Calculated properties

DFT (r2SCAN) gives the Σ5 (310)[001] symmetric tilt CSL boundary in L1₂ Al<sub>3</sub>Sc with Sc substituted by Ni (substitutional at the most compressed Sc site, one solute per 1.06 nm²) (remark: not checked against measurements) a segregation energy from a substitutional site in bulk Al3Sc (negative if bound) of -0.01 eV.